Compound  Symmetry  Method  avg. Bader charge (Ba) [e]  avg. Bader charge (Ti) [e]  avg. Bader charge (O) [e]
orthorhombic BaO9Ti4  Pmmn  DFT (r2SCAN)  1.67  2.33  -1.22